Simulation summary

Task: estimate the DD-PBE0 result for an O vacancy in amorphous InGaZnO4 of low density (5.53 g/cm³) (168-atom sample no. 3) (remark: a learned potential made the glass; not checked against measurements; corrected for the glass's own relaxation).
Answer: percolation threshold energy for long-range hopping above the most stable site, charge state +2 1.39 eV